formula; space group; method; polycrystalline transverse sound velocity [km s⁻¹]; Debye temperature ΘD from the average sound velocity [K]
monoclinic S₈SnTiZr₂; C2/c, #15; PET-OMat-S+D3(BJ) (machine-learned potential); 2.718; 321.2